First-principles data

Fr<sub>2</sub>GeCl<sub>4</sub> (No. 139) / PBEsol / Debye temperature from elastic constants: 139.9 K
hexagonal Gd<sub>2</sub>O<sub>3</sub> (No. 164), -1.2% biaxial strain in the (10-10) plane / HSE06 / maximum site-projected spin moment: 6.921 Bohr magnetons / E(ε) − E(0): 1.708 meV/atom / mean in-plane normal stress in the tension-positive convention: -1.616 GPa
AuIn3As2Te2 (P-4m2), +6.75% shear strain between [110] and [001] / r2SCAN / E(ε) − E(0): 12.01 meV/atom / shear stress: 1.853 GPa
Ti<sub>2</sub>HfN<sub>3</sub> (No. 71) / PET-OMat-S (machine-learned potential) / ΔH<sub>f</sub>: -1.78 eV per atom